hydroxylated monoclinic HfO2(001), with 7.6 bridging OH per nm², N atom (in C8H25N4Sn; bonded to 2 C and Sn; accepting an H bond from O) of reacted Sn(NMe2)4 (turned into C8H25N4Sn (with H from the slab, on Hf and O)), coverage 0.95 per nm²
functional: r2SCAN on r2SCAN+rVV10 geometries
remark: other products may be lower
Bader charge of N (ground state): -1.28 e
Bader charge of N (with the core hole, counting its charge): -1.19 e
adsorbate's gain of Bader electrons with the core hole (which overstates the charge transfer): 0.17